Computed values

| crystal | space group | theory | remark | energy of mixing from Ga2AlAsTe3 and Ga2AlAsS3 in the Cm structure [meV/atom] |
|---|---|---|---|---|
| Ga2AlAsTeS2 | Cm | HSE06 | doubtful: it includes the strain energy of another functional's geometry | 51.20 |